First-principles data

[r²SCAN] tetragonal Li2TlGaO4 [No. 121]: average net Bader charge per Li atom = 0.89 e, average net Bader charge per Tl atom = 1.47 e, average net Bader charge per Ga atom = 1.88 e, average net Bader charge per O atom = -1.28 e
[r²SCAN] SrPtSn [Pnma]: average net Bader charge per Sr atom = 1.37 e, average net Bader charge per Pt atom = -1.51 e, average net Bader charge per Sn atom = 0.14 e
[r2SCAN+U] cubic Ba4TiNb3O12 [No. 229]: average net Bader charge per Ba atom = 1.57 e, average net Bader charge per Ti atom = 2.21 e, average net Bader charge per Nb atom = 2.53 e, average net Bader charge per O atom = -1.34 e
[r2SCAN+U] triclinic Sr3Cr2O8 [No. 2]: average net Bader charge per Sr atom = 1.66 e, average net Bader charge per Cr atom = 2.08 e, average net Bader charge per O atom = -1.14 e
[r2SCAN+U] monoclinic K2CoO2 [No. 14]: average net Bader charge per K atom = 0.81 e, average net Bader charge per Co atom = 1.01 e, average net Bader charge per O atom = -1.32 e
[r²SCAN] monoclinic Li2Ca3MgSi2N6 [No. 12]: average net Bader charge per Li atom = 0.86 e, average net Bader charge per Ca atom = 1.48 e, average net Bader charge per Mg atom = 1.69 e, average net Bader charge per Si atom = 3.09 e, average net Bader charge per N atom = -2.34 e
[r²SCAN] Ta2S [Pbcm]: average net Bader charge per Ta atom = 0.61 e, average net Bader charge per S atom = -1.22 e
[r²SCAN] hexagonal RaMnS3 [No. 194]: average net Bader charge per Ra atom = 1.59 e, average net Bader charge per Mn atom = 1.34 e, average net Bader charge per S atom = -0.98 e
[r²SCAN] MgMnB14 [Imma]: average net Bader charge per Mg atom = 1.72 e, average net Bader charge per Mn atom = 1.12 e, average net Bader charge per B atom = -0.20 e
[r2SCAN+rVV10] monoclinic C7H3F3O2 [No. 14]: average net Bader charge per C atom = 0.51 e, average net Bader charge per H atom = 0.31 e, average net Bader charge per O atom = -1.24 e, average net Bader charge per F atom = -0.67 e
[r²SCAN] tetragonal CaSc2Ga3 [No. 123]: average net Bader charge per Ca atom = 1.28 e, average net Bader charge per Sc atom = 1.40 e, average net Bader charge per Ga atom = -1.36 e
[r2SCAN+rVV10] trigonal MgGa2H2F6 [No. 164]: average net Bader charge per Mg atom = 1.81 e, average net Bader charge per Ga atom = 1.80 e, average net Bader charge per H atom = -0.30 e, average net Bader charge per F atom = -0.80 e
[r²SCAN] tetragonal V4Ni5 [No. 139]: average net Bader charge per V atom = 0.70 e, average net Bader charge per Ni atom = -0.56 e
[r²SCAN] Ca2CuAl3 [P63/mmc]: average net Bader charge per Ca atom = 1.28 e, average net Bader charge per Cu atom = -1.31 e, average net Bader charge per Al atom = -0.42 e
[r²SCAN] V4FeGe3 [I4/mcm]: average net Bader charge per V atom = 0.82 e, average net Bader charge per Fe atom = 0.12 e, average net Bader charge per Ge atom = -1.14 e
[r²SCAN] orthorhombic Na2TlYF8 [No. 47]: average net Bader charge per Na atom = 0.91 e, average net Bader charge per Tl atom = 1.97 e, average net Bader charge per Y atom = 2.41 e, average net Bader charge per F atom = -0.78 e